DFT results

At the DFT-r2SCAN level, Li₆LaAs₃ (R3̄m) (temperature: 300) shows a lattice thermal conductivity κL in the c direction at 300 K from the phonon BTE with the r2SCAN functional of 1.84 W/(m K).
At the DFT-r2SCAN level, Ti20Ge9Sb3 (Pm) shows a shear modulus G of 70 GPa and an elastic modulus of 178 GPa.
According to HSE06, on the structure from r2SCAN+U, CuTa2O6 (P21/c) has an electronic dielectric constant of 4.91.
According to DFT-r2SCAN, ZrMnCo₄ZnSn (P4/mmm) has a bulk modulus B0 of 131 GPa.
According to DFT-r2SCAN, Cd₂TeS (100) (P4̄m2) has a specific surface energy of 0.31 J m⁻².
At the PBEsol, for one domain at 0 K level, LiYMgWN₄ (Pc) shows an absolute value of the piezoelectric charge constant d33 along the c axis of 54.8 pC/N.
At the DFT-HSE06 level, NH₄AlGeO₄ (Pna2₁) shows a calculated smallest valence-to-conduction band separation at the same k-point of 5.87 eV.
At the r2SCAN+rVV10 level, Ga₃AlAs₄ (011̄6) (P3m1) shows a specific surface energy of 0.96 J m⁻².
At the DFT-r2SCAN level, MgHgSi₂As₄ (I4̄) shows a ΔEf of -0.24 eV per atom.
According to DFT-r2SCAN, La₃Sc₃Sb₅Te (P3m1) has a bulk modulus B0 of 62 GPa.
According to DFT-r2SCAN, Cu₄Mg₂HfTiO₈ (C2/c) has a net spin moment of 0.00 μB per atom.
According to DFT-r2SCAN, the (11-23) surface of ZnBe4Se5 (R3m) has a specific surface energy of 0.54 J m⁻².
At the DFT-r2SCAN level, Li₆CaSn₂Bi (Immm) shows a photon-energy span of the optically clear window above the lowest-lying plasmon mode of 0.24 eV, a photon-energy span of the hyperbolic band of 0.00 eV, a C* of 34, a lightness in CIE L*a*b* colour space of 45, a redness (a*) of 13 and a CIE 1976 colour parameter b* of -32.
According to r2SCAN+rVV10, Ba₂Sn (Pnma) has a calculated energy gap of 0.23 eV.
At the r2SCANh level, Rb₂LiTaO₄ (Cmc2₁) shows a calculated smallest valence-to-conduction band separation at the same k-point of 5.33 eV and a ρ of 4.76 g/cm3.
According to DFT-r2SCAN, CuAg2Zn3 (P4/mmm) has a current spin polarisation (positive for majority spin) of 0.00 %, a smallest principal plasma frequency of 8.63 eV, a maximum plasma frequency over all directions of 9.07 eV, a ρλ product of 8.7 10⁻¹⁶ Ω m², a (ρλ)_min (best transport axis) of 8.2 10⁻¹⁶ Ω m² and a ρ0λ along the worst transport axis of 9.7 10⁻¹⁶ Ω m².
At the r2SCAN, from the Fermi surface level, CsCl-type NiBe shows a mean plasma energy ħω_p of 6.54 eV.
At the DFT-r2SCAN level, SrNi2P2 (I4/mmm) shows an average volume per atom of 16.8 A^3/atom.
According to DFT-PBEsol, RuBe₄Al (F4̄3m) has a ρ of 4.82 g/cm3, an energy relative to the most stable decomposition products of -75 meV atom⁻¹ and an electronic DOS g(EF) of 0.37 per eV per atom.
According to rev-vdW-DF2, TlF (P3̄m1) has a ρ of 7.03 g/cm3 and an energy relative to the most stable decomposition products of 44 meV atom⁻¹. In experiments on TlF (Pbcm), the density is 8.23 g/cm³ (277 K).
According to DFT-r2SCAN, BiSc₅Se₄ (Immm) has an average volume per atom of 21.7 A^3/atom.
According to r2SCAN+U, normal spinel Mg2TiO4 (Fd-3m) has a ρ of 3.62 g/cm3 and an energy relative to the most stable decomposition products of 5 meV atom⁻¹. In the lab, it shows a density of 3.55 g/cm³ (inverse spinel).
At the DFT-r2SCAN level, Ho₂Al (Pnma) shows a bulk modulus B0 of 59 GPa.
At the DFT-HSE06 level, CsSn2I5 (C2/m) shows a calculated energy gap of 1.33 eV.
At the DFT-HSE06 level, LiNbO₃ (P2₁2₁2) shows a ΔEf of -2.61 eV per atom. Measurements on LiNbO3 (hexagonal, R3c) find a formation enthalpy of -1365.2 kJ/mol (298 K).
According to r2SCAN+rVV10, CuPt₃O₄ (010) (Pmna) has a specific surface energy of 1.57 J m⁻².
According to DFT-r2SCAN, Bi₂Nb₃O₆ (P6̄2m) has a net spin moment of 0.00 μB per atom.
At the r2SCAN+rVV10 level, zincblende BP (100) (remark: may be polar) shows a specific surface energy of 2.64 J m⁻².
At the r2SCAN+U level, Al₂WO₆ (P4₂/mnm) shows a calculated smallest valence-to-conduction band separation at the same k-point of 2.35 eV.
According to r2SCAN+rVV10, Hg₃ZnAu₈O₁₆ (C2) has a net spin moment of 0.00 μB per atom.
According to r2SCAN+rVV10, D024 ZrPt3 (P63/mmc) has a shear modulus G of 113 GPa and an elastic modulus of 296 GPa.
According to DFT-HSE06, InAl3P4 (I-42m) has a ΔEf of -0.63 eV per atom.